Relaxed structures from a DFT study of these cases:
- an O vacancy with added H near the interface of amorphous La2O3 on amorphous SiO2
- an O vacancy near the interface of amorphous La2O3 on amorphous SiO2

They can include metastable forms and reference structures, such as a clean host or a free molecule. Learned potentials proposed many of the starting structures, and made any amorphous part.

A periodic cell (HLa36O123Si35, net moment 1 μB), relaxed in r2SCAN:
195
Lattice="11 0 0 0 11 0 0 0 26.0342" pbc="T T T"
Si 1.362 3.869 0.038
O 5.632 8.103 0.193
O 0.883 8.177 0.297
La 1.266 0.823 0.447
O 7.347 10.835 0.452
O 9.893 0.411 0.824
La 8.709 2.958 0.818
O 2.722 3.338 0.83
O 0.108 3.263 0.868
La 10.307 6.38 0.92
O 2.965 10.406 1.023
La 2.815 7.082 1.264
O 6.082 3.267 1.527
O 8.811 4.895 2.246
La 7.162 9.02 2.281
O 5.351 10.641 2.317
O 1.022 6.066 2.473
O 9.383 8.135 2.588
La 6.477 5.334 2.718
O 1.198 0.732 2.89
O 8.574 2.039 2.928
O 4.101 5.8 2.868
La 9.983 0.054 3.311
La 2.676 3.988 3.3
O 2.675 8.315 3.347
La 3.176 10.667 3.395
La 6.35 1.527 3.478
O 6.393 7.478 3.89
La 0.38 7.525 4.149
O 7.797 10.361 4.106
O 3.757 2.164 4.197
La 9.455 3.926 4.413
O 6.862 4.035 4.49
O 0.907 3.987 4.855
La 4.072 7.189 4.852
O 10.244 1.673 5.04
O 10.411 9.417 5.18
La 8.293 8.206 5.444
O 9.561 6.178 5.481
O 3.667 5.021 5.582
La 1.427 1.729 5.67
O 2.53 10.651 5.739
O 6.388 1.415 5.779
O 1.856 7.419 6.052
La 5.388 3.517 6.267
La 8.585 0.808 6.441
H 5.394 8.251 6.739
La 1.568 5.219 6.872
La 1.2 9.494 7.16
O 8.791 3.007 7.432
O 1.589 2.866 7.675
O 8.668 8.184 7.685
O 10.587 0.199 7.821
La 5.099 10.575 7.892
O 6.296 4.912 8.059
La 8.687 5.765 8.07
O 4.957 1.988 8.277
O 7.362 0.184 8.369
O 10.921 5.373 8.57
O 2.918 9.958 8.61
O 2.926 5.375 8.868
La 10.588 2.813 9.127
La 7.14 2.588 9.195
La 4.881 6.683 9.172
La 9.232 9.911 9.333
La 3.181 2.91 9.429
O 5.419 8.988 9.626
O 8.604 4.369 10.051
O 9.136 1.404 10.264
La 1.17 6.056 10.512
O 0.336 8.877 10.562
O 1.151 3.704 10.733
O 2.569 1.206 10.934
La 2.625 9.797 10.886
O 3.2 7.264 11.117
O 6.054 6.498 11.179
O 6.554 2.408 11.54
O 4.174 3.814 11.526
O 8.485 9.943 11.591
La 6.422 8.826 11.673
La 8.082 5.352 12.024
La 8.579 1.206 12.395
Si 5.414 3.178 12.387
O 4.823 10.5 12.359
La 2.01 2.603 12.609
O 10.705 6.26 12.685
La 10.261 8.761 12.702
La 4.281 6.094 12.833
O 0.081 1.476 13.135
O 6.024 4.426 13.201
O 1.979 5.063 13.234
O 1.541 9.685 13.174
O 4.636 2.058 13.336
O 8.92 3.458 13.292
O 8.185 7.571 13.391
Si 4.763 0.447 13.64
Si 0.613 5.643 13.879
O 5.68 7.739 13.908
O 9.593 10.681 14.15
O 3.39 0.198 14.474
O 6.146 0.297 14.536
Si 10.669 0.799 14.559
Si 7.131 7.742 14.614
Si 2.095 10.213 14.579
Si 9.512 3.542 14.779
O 10.823 4.524 14.77
O 0.997 6.877 14.926
O 0.964 0.145 15.329
O 9.964 2.075 15.357
O 3.562 6.366 15.449
O 7.383 9.139 15.422
O 2.575 8.922 15.457
O 8.328 4.125 15.746
O 7.391 6.598 15.74
Si 2.268 7.38 15.78
Si 6.71 10.522 15.86
O 5.665 4.731 16.207
Si 7.256 5.144 16.394
Si 4.259 5.4 16.614
O 7.782 0.424 16.68
O 5.436 10.259 16.834
O 3.12 4.293 16.947
O 2.103 7.294 17.393
O 0.968 2.882 17.731
O 4.503 6.376 17.886
Si 8.27 1.165 18.024
O 7.606 5.185 17.993
O 9.882 1.329 18.124
O 7.562 2.612 18.177
Si 2.377 3.537 18.169
Si 3.361 7.409 18.422
Si 5.189 9.886 18.379
O 3.932 8.898 18.502
O 3.403 2.388 18.645
Si 10.753 2.542 18.755
O 9.766 3.824 18.931
Si 8.144 3.952 18.89
O 6.538 9.175 18.98
O 4.838 0.229 19.217
O 7.839 0.374 19.361
O 1.959 4.556 19.37
Si 3.772 1.294 19.771
O 2.908 6.937 19.874
Si 7.586 9.92 19.972
O 0.382 2.156 20.21
O 9.03 9.213 20.206
O 2.439 0.51 20.251
O 7.61 4.067 20.412
Si 2.522 5.521 20.534
O 4.42 2.129 21.009
Si 1.11 0.979 21.064
O 3.847 4.782 21.082
O 0.297 8.175 21.164
O 0.048 10.776 21.155
Si 10.239 9.393 21.291
O 6.784 10.082 21.363
O 1.497 5.922 21.735
Si 4.403 3.498 21.865
Si 7.451 3.807 21.987
Si 1.313 7.478 22.22
O 2.818 8.135 22.213
O 5.877 3.843 22.391
O 1.644 1.502 22.504
O 8.02 2.353 22.456
O 9.53 9.378 22.735
O 8.156 4.985 22.82
Si 6.297 10.061 22.869
O 4.737 9.688 23.111
O 3.5 3.295 23.197
Si 3.831 8.368 23.428
O 6.402 0.525 23.547
O 0.783 7.758 23.719
O 7.155 8.981 23.712
Si 2.455 2.144 23.754
O 4.853 7.168 23.764
Si 7.576 1.635 23.852
Si 8.741 8.674 23.929
O 8.997 7.102 24.037
Si 8.296 5.652 24.283
O 8.838 0.84 24.509
O 1.359 2.924 24.675
O 0.904 10.328 24.711
O 3.37 1.275 24.769
O 2.99 8.653 24.802
O 7.002 2.677 24.913
Si 1.279 8.811 24.912
O 6.839 5.954 24.969
Si 5.486 6.818 25.246
O 9.164 4.866 25.346
O 9.159 9.298 25.36
La 4.871 3.472 25.692
O 1.364 5.439 25.846
Si 8.811 10.832 25.823
O 4.519 5.754 25.977
La 4.834 10.495 25.987

A periodic cell (HLa36O123Si35, charge +3), relaxed in r2SCAN:
195
Lattice="11 0 0 0 11 0 0 0 26.0342" pbc="T T T"
Si 1.456 3.816 0.061
O 4.636 5.791 0.134
O 0.909 8.119 0.328
O 5.766 8.128 0.285
La 1.356 0.773 0.453
O 7.414 10.866 0.534
La 8.714 2.929 0.732
La 10.492 6.179 0.728
O 9.967 0.447 0.821
O 2.79 3.231 0.841
O 0.144 3.427 0.938
O 3.067 10.361 1.089
La 2.87 7.148 1.346
O 6.114 3.314 1.54
O 8.835 5.011 2.131
La 7.223 9.082 2.378
O 5.439 10.66 2.437
O 1.014 6.101 2.539
La 6.517 5.375 2.685
O 1.306 0.819 2.945
O 8.617 2.075 2.866
O 4.168 5.837 2.955
O 9.464 8.585 2.961
La 10.057 0.051 3.302
La 2.78 3.929 3.253
La 6.373 1.64 3.436
O 2.737 8.347 3.418
La 3.242 10.663 3.423
O 6.457 7.598 4.036
La 9.707 3.971 4.141
O 3.941 2.191 4.161
La 0.282 7.601 4.16
O 7.895 10.477 4.414
O 6.91 4.055 4.487
O 1.055 3.761 4.791
La 4.09 7.187 4.888
O 10.204 1.732 5.044
O 0.277 9.831 5.147
La 1.386 1.585 5.636
O 3.626 5.029 5.618
O 10.019 5.872 5.588
La 7.883 8.6 5.811
O 6.254 1.42 5.866
O 1.882 7.433 6.118
O 3.084 10.701 6.104
La 5.363 3.607 6.202
La 8.526 1.095 6.423
La 1.464 5.165 6.737
H 5.589 8.161 6.795
La 1.389 9.454 7.062
La 5.134 10.868 7.387
O 7.478 10.288 7.508
O 1.622 2.805 7.612
O 8.739 3.17 7.59
O 9.137 8.023 7.722
O 10.705 0.31 7.845
La 8.868 5.689 7.798
O 6.16 4.999 8.078
O 5.067 2.031 8.311
O 10.937 5.199 8.586
O 3.56 9.115 8.708
O 2.889 5.353 8.88
La 10.653 2.654 9.049
La 4.719 6.718 9.095
La 9.367 9.89 9.168
La 7.062 3.065 9.305
La 3.19 2.921 9.364
O 4.753 9.359 9.56
O 8.876 1.402 10.034
O 8.47 4.739 10.142
La 1.153 5.949 10.491
O 0.274 8.87 10.532
O 1.133 3.61 10.686
O 2.482 1.117 10.771
La 2.58 9.778 10.976
O 6.049 6.711 11.101
O 3.15 7.253 11.145
O 8.409 9.806 11.381
O 4.117 3.79 11.504
O 6.502 2.417 11.568
La 6.318 8.866 11.778
La 8.505 1.176 12.243
La 8.013 5.393 12.197
Si 5.343 3.172 12.4
O 4.706 10.497 12.404
La 1.955 2.551 12.548
O 10.589 6.291 12.646
La 10.231 8.791 12.688
La 4.18 6.102 12.858
O 0.018 1.414 13.027
O 1.861 5.054 13.116
O 1.524 9.669 13.133
O 8.84 3.377 13.219
O 5.941 4.463 13.165
O 4.566 2.056 13.346
O 8.091 7.695 13.324
Si 4.684 0.449 13.697
Si 0.519 5.638 13.823
O 5.63 7.759 13.888
O 9.474 10.678 14.009
O 3.289 0.216 14.496
O 6.075 0.263 14.549
Si 10.577 0.765 14.468
Si 7.081 7.765 14.619
Si 2.029 10.183 14.578
Si 9.431 3.487 14.718
O 10.72 4.5 14.669
O 0.938 6.845 14.879
O 0.828 0.064 15.257
O 9.916 2.034 15.278
O 3.487 6.322 15.413
O 2.512 8.879 15.413
O 7.324 9.129 15.454
O 7.402 6.534 15.615
O 8.241 4.066 15.662
Si 2.201 7.34 15.77
Si 6.657 10.523 15.904
O 5.617 4.741 16.155
Si 7.212 5.11 16.353
Si 4.204 5.373 16.604
O 7.754 0.422 16.677
O 3.086 4.255 16.939
O 5.389 10.262 16.868
O 2.053 7.273 17.376
O 0.939 2.861 17.733
O 4.454 6.37 17.85
O 7.583 5.156 17.936
Si 8.241 1.145 18.044
O 9.851 1.324 18.113
O 7.523 2.588 18.191
Si 2.354 3.499 18.177
Si 3.314 7.392 18.418
Si 5.156 9.861 18.417
O 3.89 8.877 18.496
O 3.386 2.351 18.642
Si 10.721 2.532 18.762
O 9.728 3.813 18.924
Si 8.108 3.939 18.88
O 6.513 9.142 18.988
O 4.813 0.195 19.266
O 7.826 0.325 19.365
O 1.951 4.522 19.375
Si 3.74 1.27 19.789
O 2.87 6.911 19.867
Si 7.58 9.869 19.981
O 0.348 2.151 20.219
O 9.027 9.172 20.236
O 2.401 0.495 20.263
O 7.561 4.079 20.397
Si 2.496 5.494 20.54
O 4.375 2.114 21.03
Si 1.075 0.973 21.072
O 3.82 4.771 21.114
O 0.348 8.193 21.201
O 0.004 10.782 21.18
Si 10.245 9.372 21.311
O 6.778 10.013 21.378
O 1.475 5.896 21.744
Si 4.374 3.481 21.882
Si 7.417 3.828 21.975
Si 1.341 7.449 22.242
O 2.877 8.044 22.28
O 5.851 3.819 22.417
O 1.623 1.488 22.519
O 8.019 2.391 22.475
O 8.089 5.048 22.786
O 9.558 9.331 22.77
Si 6.327 10.006 22.889
O 3.493 3.269 23.24
O 4.774 9.632 23.2
Si 3.876 8.3 23.498
O 6.443 0.48 23.555
Si 7.581 1.626 23.842
Si 2.461 2.091 23.763
O 0.813 7.714 23.754
O 7.189 8.942 23.754
O 4.91 7.123 23.889
Si 8.776 8.653 23.977
O 9.04 7.08 24.155
Si 8.314 5.625 24.27
O 8.851 0.874 24.546
O 1.368 2.842 24.737
O 3.382 1.208 24.77
O 0.955 10.282 24.77
O 6.971 2.634 24.927
O 3.026 8.598 24.87
Si 1.317 8.758 24.939
O 6.901 5.901 25.067
O 9.232 4.745 25.221
Si 5.582 6.825 25.359
O 9.189 9.313 25.398
La 4.908 3.536 25.635
Si 8.86 10.849 25.847
O 1.566 5.388 25.851
La 4.913 10.497 25.975

A periodic cell (HLa36O123Si35, charge +3), relaxed in r2SCAN:
195
Lattice="11 0 0 0 11 0 0 0 26.0342" pbc="T T T"
Si 1.471 3.83 0.028
O 4.636 5.788 0.1
O 0.92 8.139 0.303
O 5.708 8.137 0.263
La 1.368 0.763 0.44
O 7.438 10.845 0.517
La 8.761 2.945 0.748
O 9.98 0.441 0.822
O 2.807 3.26 0.825
La 10.512 6.197 0.751
O 0.174 3.432 0.924
O 3.077 10.339 1.051
La 2.934 7.244 1.256
O 6.139 3.344 1.529
O 8.875 4.977 2.18
La 7.2 9.111 2.371
O 5.442 10.732 2.367
O 1.159 6.117 2.454
La 6.545 5.393 2.651
O 1.286 0.723 2.947
O 8.646 2.093 2.896
O 4.188 5.926 2.946
O 9.429 8.405 2.898
La 2.704 4.102 3.202
La 10.049 0.075 3.3
La 6.435 1.64 3.43
O 2.75 8.402 3.388
La 3.294 10.735 3.404
La 0.483 7.618 4.081
O 6.472 7.586 4.082
O 7.881 10.494 4.245
O 3.727 2.323 4.255
La 9.574 3.993 4.283
O 6.914 4.058 4.441
O 0.985 4.03 4.806
La 4.125 7.232 4.847
O 10.304 1.756 5.029
O 10.645 9.535 5.286
La 8.517 8.275 5.421
O 9.715 6.182 5.515
La 1.517 1.817 5.572
O 3.674 5.15 5.659
O 6.237 1.386 5.79
O 2.929 10.755 5.895
O 1.911 7.52 6.09
La 5.356 3.604 6.176
La 8.612 0.926 6.387
La 1.519 5.285 6.856
La 1.345 9.597 7.131
La 5.061 10.99 7.448
O 8.766 3.082 7.461
O 1.539 2.883 7.632
O 8.578 8.099 7.743
O 10.557 0.236 7.884
La 8.696 5.69 7.936
O 6.27 4.906 8.032
O 7.303 0.253 8.241
O 4.898 2.11 8.204
O 10.898 5.388 8.602
O 3.111 9.903 8.688
O 2.855 5.302 8.905
La 10.565 2.788 9.12
La 7.107 2.652 9.203
H 4.48 9.131 9.187
La 4.856 6.38 9.311
O 5.403 8.775 9.342
La 9.165 9.989 9.273
La 3.064 2.86 9.434
O 8.519 4.496 10.066
O 9.044 1.409 10.255
La 1.163 6.022 10.549
O 0.202 8.816 10.603
O 1.081 3.684 10.744
O 2.4 1.183 10.942
La 2.428 9.839 10.945
O 6.139 6.515 11.222
O 3.232 7.24 11.158
O 4.152 3.843 11.442
O 6.515 2.422 11.526
O 8.369 9.828 11.516
La 6.299 8.805 11.716
La 8.024 5.265 12.141
O 4.726 10.486 12.308
La 8.491 1.159 12.401
Si 5.343 3.17 12.35
La 1.907 2.609 12.652
O 10.599 6.263 12.678
La 10.182 8.762 12.773
La 4.212 6.086 12.94
O 0.016 1.442 13.138
O 5.94 4.403 13.201
O 1.895 5.096 13.173
O 1.441 9.65 13.192
O 4.541 2.037 13.259
O 8.842 3.365 13.305
O 8.081 7.579 13.337
Si 4.678 0.43 13.608
Si 0.532 5.646 13.865
O 5.609 7.77 13.902
O 9.513 10.673 14.128
O 3.294 0.187 14.422
O 6.059 0.267 14.497
Si 10.602 0.776 14.573
Si 7.069 7.751 14.613
Si 2.02 10.182 14.595
O 10.77 4.476 14.704
Si 9.453 3.501 14.793
O 0.924 6.86 14.923
O 0.882 0.101 15.337
O 9.915 2.047 15.374
O 3.486 6.334 15.449
O 2.524 8.889 15.44
O 7.341 9.153 15.386
O 8.276 4.131 15.718
O 7.348 6.584 15.697
Si 2.199 7.355 15.798
Si 6.646 10.525 15.855
O 5.615 4.739 16.184
Si 7.204 5.141 16.396
Si 4.203 5.376 16.629
O 7.719 0.442 16.651
O 5.388 10.232 16.83
O 3.075 4.261 16.945
O 2.049 7.282 17.404
O 0.93 2.864 17.735
O 4.452 6.365 17.881
Si 8.224 1.15 18.02
O 7.567 5.171 17.983
O 9.837 1.319 18.11
O 7.516 2.597 18.184
Si 2.345 3.5 18.18
Si 3.316 7.397 18.436
Si 5.162 9.86 18.387
O 3.895 8.882 18.504
O 3.384 2.355 18.636
Si 10.712 2.522 18.759
O 9.722 3.805 18.936
Si 8.103 3.937 18.893
O 6.515 9.139 18.969
O 4.827 0.205 19.225
O 7.811 0.328 19.341
O 1.952 4.518 19.387
Si 3.756 1.27 19.77
O 2.872 6.912 19.884
Si 7.582 9.87 19.956
O 0.352 2.135 20.21
O 9.033 9.177 20.201
O 2.422 0.49 20.252
O 7.558 4.063 20.413
Si 2.507 5.489 20.546
O 4.397 2.111 21.013
Si 1.09 0.96 21.055
O 3.839 4.768 21.109
O 0.338 8.17 21.172
O 0.028 10.761 21.158
Si 10.249 9.363 21.278
O 6.795 10.014 21.365
O 1.491 5.889 21.756
Si 4.388 3.474 21.873
Si 7.424 3.817 21.988
Si 1.34 7.45 22.22
O 2.87 8.065 22.254
O 5.857 3.805 22.437
O 1.633 1.473 22.506
O 8.034 2.383 22.483
O 9.554 9.332 22.735
O 8.098 5.034 22.803
Si 6.344 10.004 22.875
O 3.496 3.261 23.225
O 4.787 9.637 23.176
Si 3.877 8.311 23.466
O 6.463 0.473 23.556
Si 2.468 2.083 23.746
O 0.805 7.735 23.727
O 7.199 8.937 23.747
Si 7.603 1.618 23.849
O 4.904 7.126 23.858
Si 8.791 8.654 23.952
O 9.06 7.082 24.128
Si 8.327 5.638 24.274
O 8.88 0.87 24.54
O 1.377 2.83 24.723
O 0.954 10.302 24.746
O 3.394 1.206 24.757
O 3.021 8.61 24.834
O 6.998 2.621 24.942
Si 1.312 8.776 24.906
O 6.913 5.936 25.064
O 9.231 4.774 25.253
Si 5.575 6.833 25.328
O 9.221 9.312 25.369
La 4.928 3.531 25.621
O 1.558 5.398 25.795
Si 8.884 10.841 25.835
La 4.926 10.524 25.937

A periodic cell (HLa36O123Si35, charge +3), relaxed in r2SCAN:
195
Lattice="11 0 0 0 11 0 0 0 26.0342" pbc="T T T"
Si 1.43 3.837 0.044
O 4.614 5.754 0.055
O 5.67 8.118 0.233
O 0.89 8.127 0.318
La 1.313 0.787 0.439
O 7.383 10.854 0.485
La 8.719 2.929 0.746
O 9.928 0.415 0.827
O 2.77 3.276 0.841
La 10.431 6.218 0.821
O 0.136 3.378 0.914
O 3.026 10.409 1.052
La 2.88 7.127 1.232
O 6.121 3.281 1.52
O 8.828 4.927 2.2
La 7.136 9.074 2.252
O 5.406 10.662 2.353
O 1.089 6.066 2.497
La 6.503 5.313 2.667
O 8.622 2.06 2.901
O 4.134 5.848 2.914
O 9.37 8.258 2.885
O 1.24 0.718 2.972
La 10.005 0.072 3.296
La 2.681 4.002 3.262
O 2.729 8.352 3.355
La 3.255 10.718 3.415
La 6.408 1.556 3.457
O 6.436 7.538 3.996
La 0.508 7.625 4.089
O 3.783 2.232 4.246
O 7.838 10.42 4.16
La 9.544 3.939 4.294
O 6.873 4.008 4.474
O 0.944 3.948 4.847
La 4.101 7.158 4.805
O 10.244 1.701 5.049
La 8.451 8.197 5.238
O 10.519 9.464 5.32
O 3.65 5.06 5.606
O 9.643 6.146 5.556
La 1.432 1.743 5.671
O 6.313 1.335 5.825
O 2.806 10.686 5.873
O 1.923 7.477 6.062
La 5.32 3.472 6.201
La 8.576 0.854 6.414
La 1.519 5.256 6.86
La 1.346 9.546 7.165
O 8.785 3.072 7.464
O 1.563 2.902 7.668
O 8.192 8.117 7.773
La 5.088 10.748 7.763
O 10.646 0.291 7.887
La 8.643 5.529 7.89
O 6.254 4.842 8.031
H 7.348 8.345 8.242
O 4.926 1.974 8.304
O 7.381 0.275 8.37
O 10.881 5.423 8.595
O 3.059 9.92 8.693
O 2.863 5.369 8.884
La 7.111 2.6 9.233
La 10.6 2.821 9.169
O 5.821 8.735 9.218
La 4.887 6.547 9.254
La 3.131 2.918 9.443
La 9.308 10.155 9.415
O 8.555 4.45 10.043
O 9.139 1.397 10.335
La 1.202 6.059 10.521
O 0.217 8.883 10.597
O 1.125 3.731 10.739
O 2.454 1.231 10.939
La 2.493 9.865 10.945
O 3.295 7.327 11.108
O 6.147 6.497 11.188
O 4.169 3.85 11.487
O 6.559 2.453 11.561
La 6.351 8.829 11.569
O 8.442 9.885 11.578
La 8.038 5.274 12.115
O 4.813 10.533 12.253
Si 5.377 3.196 12.38
La 8.508 1.178 12.497
La 1.961 2.642 12.653
O 10.635 6.287 12.655
La 10.221 8.777 12.819
La 4.26 6.13 12.899
O 0.064 1.474 13.146
O 1.939 5.138 13.145
O 5.979 4.436 13.216
O 1.481 9.662 13.198
O 4.59 2.054 13.285
O 8.888 3.403 13.307
O 8.118 7.57 13.303
Si 4.749 0.439 13.58
Si 0.574 5.676 13.84
O 5.635 7.81 13.841
O 9.588 10.695 14.174
O 3.377 0.161 14.396
O 6.132 0.285 14.47
Si 10.675 0.814 14.588
Si 7.087 7.769 14.56
Si 2.08 10.197 14.592
O 10.826 4.506 14.693
Si 9.504 3.541 14.793
O 0.958 6.896 14.895
O 0.972 0.154 15.336
O 9.963 2.084 15.374
O 3.52 6.348 15.432
O 7.382 9.16 15.351
O 2.561 8.906 15.452
O 8.323 4.171 15.714
O 7.338 6.601 15.658
Si 2.232 7.368 15.785
Si 6.689 10.528 15.833
O 5.639 4.739 16.178
Si 7.224 5.166 16.376
O 7.752 0.443 16.645
Si 4.226 5.381 16.613
O 5.419 10.24 16.795
O 3.09 4.27 16.922
O 2.068 7.275 17.389
O 0.935 2.884 17.721
O 4.468 6.362 17.874
Si 8.236 1.167 18.013
O 7.582 5.198 17.966
O 9.848 1.331 18.112
O 7.532 2.619 18.154
Si 2.35 3.526 18.161
Si 3.334 7.401 18.42
Si 5.168 9.876 18.352
O 3.908 8.889 18.462
O 3.379 2.38 18.635
Si 10.722 2.543 18.75
O 9.733 3.826 18.921
Si 8.113 3.958 18.872
O 6.517 9.165 18.953
O 4.815 0.221 19.184
O 7.803 0.36 19.338
O 1.951 4.558 19.355
Si 3.753 1.283 19.755
O 2.895 6.936 19.878
Si 7.565 9.903 19.953
O 2.422 0.504 20.248
O 0.362 2.158 20.201
O 9.011 9.209 20.214
O 7.568 4.07 20.394
Si 2.506 5.513 20.528
Si 1.089 0.977 21.048
O 4.402 2.114 21.001
O 3.822 4.771 21.096
O 0.306 8.186 21.178
O 0.023 10.782 21.154
Si 10.231 9.39 21.285
O 6.755 10.046 21.351
O 1.483 5.912 21.735
Si 4.386 3.481 21.857
Si 7.426 3.811 21.968
Si 1.314 7.465 22.219
O 2.834 8.099 22.249
O 5.858 3.822 22.407
O 1.621 1.491 22.503
O 8.014 2.363 22.454
O 9.543 9.366 22.747
O 8.122 5.002 22.801
Si 6.314 10.012 22.865
O 3.501 3.267 23.213
O 4.758 9.647 23.182
Si 3.843 8.322 23.462
O 6.439 0.475 23.559
Si 2.451 2.11 23.739
O 0.788 7.733 23.733
O 7.173 8.928 23.71
Si 7.584 1.62 23.832
O 4.86 7.124 23.832
Si 8.763 8.652 23.935
O 9.045 7.083 24.088
Si 8.319 5.637 24.263
O 8.859 0.869 24.531
O 1.369 2.871 24.712
O 3.366 1.229 24.758
O 2.995 8.618 24.841
O 0.915 10.296 24.765
O 6.989 2.64 24.914
Si 1.281 8.771 24.923
O 6.893 5.946 25.02
O 9.203 4.799 25.286
Si 5.544 6.816 25.293
O 9.161 9.298 25.371
La 4.899 3.488 25.625
O 1.495 5.412 25.842
Si 8.839 10.836 25.82
La 4.849 10.517 25.916

A periodic cell (HLa36O123Si35, charge +3), relaxed in r2SCAN:
195
Lattice="11 0 0 0 11 0 0 0 26.0342" pbc="T T T"
Si 1.469 3.812 0.008
O 4.629 5.782 0.091
O 0.913 8.123 0.292
O 5.703 8.13 0.253
La 1.366 0.749 0.431
O 7.431 10.837 0.507
La 8.75 2.933 0.746
La 10.518 6.165 0.706
O 9.973 0.434 0.816
O 2.803 3.248 0.814
O 0.166 3.427 0.902
O 3.077 10.323 1.048
La 2.935 7.243 1.243
O 6.139 3.341 1.529
O 8.88 4.969 2.168
O 1.169 6.092 2.42
La 7.193 9.114 2.364
O 5.438 10.733 2.374
La 6.552 5.387 2.654
O 1.288 0.718 2.927
O 8.643 2.087 2.9
O 4.19 5.919 2.937
O 9.414 8.409 2.897
La 2.713 4.092 3.19
La 10.051 0.077 3.294
La 6.428 1.636 3.448
O 2.739 8.39 3.371
La 3.283 10.725 3.403
La 0.457 7.574 4.037
O 6.463 7.587 4.076
O 3.735 2.305 4.242
La 9.586 3.989 4.274
O 7.884 10.495 4.25
O 6.916 4.047 4.444
O 0.995 4.046 4.794
La 4.116 7.228 4.832
O 10.332 1.756 5.024
O 10.657 9.523 5.259
La 8.509 8.282 5.406
O 9.703 6.185 5.482
La 1.547 1.831 5.581
O 3.689 5.147 5.662
O 6.248 1.368 5.819
O 2.882 10.757 5.913
O 1.879 7.509 6.042
La 5.379 3.622 6.199
La 8.648 0.947 6.396
La 1.528 5.295 6.86
La 1.268 9.57 7.051
O 8.78 3.097 7.455
La 5.165 10.988 7.483
O 1.56 2.901 7.639
O 8.628 8.126 7.727
O 10.562 0.222 7.864
La 8.696 5.708 7.928
O 6.284 4.942 8.009
O 4.923 2.097 8.23
O 7.337 0.268 8.253
O 10.897 5.401 8.594
O 3.114 9.659 8.664
O 2.854 5.359 8.905
H 3.987 9.231 8.991
La 10.586 2.814 9.13
La 7.128 2.692 9.221
La 4.861 6.534 9.277
La 9.175 9.992 9.295
La 3.098 2.932 9.434
O 5.404 8.816 9.409
O 8.519 4.518 10.058
O 9.059 1.436 10.258
La 1.159 6.058 10.55
O 0.195 8.835 10.647
O 1.096 3.71 10.733
O 2.39 1.179 10.875
La 2.399 9.829 11.036
O 6.096 6.515 11.212
O 3.193 7.299 11.183
O 6.497 2.42 11.532
O 4.122 3.831 11.487
O 8.368 9.854 11.523
La 6.242 8.853 11.623
La 7.998 5.291 12.141
O 4.657 10.493 12.341
La 8.491 1.173 12.406
Si 5.334 3.169 12.373
La 1.919 2.618 12.627
O 10.597 6.278 12.673
La 10.142 8.77 12.808
La 4.209 6.101 12.924
O 0.039 1.457 13.158
O 5.943 4.407 13.206
O 1.886 5.097 13.171
O 1.425 9.672 13.229
O 4.531 2.042 13.286
O 8.85 3.385 13.288
O 8.073 7.555 13.33
Si 4.654 0.436 13.641
Si 0.527 5.658 13.861
O 5.587 7.781 13.877
O 9.506 10.701 14.134
O 3.275 0.211 14.471
O 6.045 0.273 14.506
Si 10.598 0.799 14.588
Si 7.042 7.755 14.585
Si 2.004 10.201 14.638
O 10.759 4.5 14.711
Si 9.444 3.523 14.782
O 0.922 6.875 14.916
O 0.857 0.11 15.375
O 9.899 2.071 15.374
O 3.479 6.342 15.447
O 7.343 9.156 15.352
O 2.511 8.901 15.469
O 8.257 4.152 15.693
O 7.302 6.599 15.692
Si 2.192 7.359 15.802
Si 6.642 10.514 15.848
O 5.599 4.729 16.18
Si 7.183 5.151 16.384
Si 4.189 5.372 16.622
O 7.713 0.425 16.652
O 5.386 10.204 16.82
O 3.058 4.259 16.933
O 2.039 7.271 17.408
O 0.924 2.849 17.729
O 4.441 6.351 17.881
Si 8.217 1.142 18.016
O 7.558 5.168 17.97
O 9.83 1.308 18.106
O 7.511 2.591 18.168
Si 2.337 3.494 18.169
Si 3.308 7.386 18.437
Si 5.157 9.845 18.379
O 3.89 8.869 18.506
O 3.383 2.355 18.625
Si 10.704 2.514 18.752
O 9.716 3.798 18.921
Si 8.096 3.933 18.875
O 6.512 9.131 18.964
O 4.821 0.197 19.206
O 7.802 0.326 19.342
O 1.941 4.509 19.378
Si 3.75 1.262 19.754
O 2.866 6.9 19.886
Si 7.576 9.864 19.95
O 2.413 0.483 20.23
O 0.341 2.127 20.205
O 9.028 9.172 20.193
O 7.553 4.052 20.397
Si 2.498 5.475 20.54
Si 1.086 0.95 21.042
O 4.391 2.094 21.003
O 3.825 4.75 21.105
O 0.331 8.158 21.163
O 0.026 10.749 21.151
Si 10.243 9.352 21.27
O 6.789 10.002 21.359
O 1.482 5.877 21.752
Si 4.383 3.457 21.864
Si 7.419 3.809 21.973
Si 1.333 7.439 22.211
O 2.861 8.059 22.247
O 5.853 3.794 22.422
O 1.637 1.455 22.492
O 8.031 2.38 22.477
O 9.548 9.318 22.727
O 8.087 5.033 22.784
Si 6.339 9.994 22.868
O 3.499 3.24 23.221
O 4.781 9.629 23.171
O 6.462 0.464 23.548
Si 3.87 8.303 23.457
Si 2.469 2.06 23.735
O 0.796 7.723 23.719
O 7.193 8.926 23.74
Si 7.598 1.612 23.841
O 4.897 7.119 23.848
Si 8.785 8.643 23.946
O 9.053 7.071 24.129
Si 8.315 5.626 24.258
O 8.876 0.864 24.533
O 3.392 1.183 24.749
O 1.376 2.804 24.712
O 0.945 10.29 24.739
O 3.014 8.601 24.826
O 6.989 2.61 24.937
Si 1.305 8.764 24.896
O 6.902 5.923 25.05
O 9.216 4.751 25.232
Si 5.568 6.826 25.318
O 9.216 9.305 25.361
La 4.926 3.527 25.618
O 1.557 5.377 25.757
Si 8.879 10.834 25.827
La 4.922 10.519 25.93
